crystal; symmetry; system; method; remark; Marcus activation energy for hole capture by the defect in charge state -2 [eV]
4H-SiC; P63mc; Si on C's site next to a vacancy of C, on the quasi-cubic site of C and the quasi-cubic site of C, net spin 1 μB at charge -1 and 0 μB at charge -2; HISS; "the same atoms are lower as another defect; it has rearranged away from the named sites; the carrier changes its orbital on the way; one vibration describes it poorly; other motions may carry the capture; such barriers missed their lab check, and real ones can be far lower"; 1.64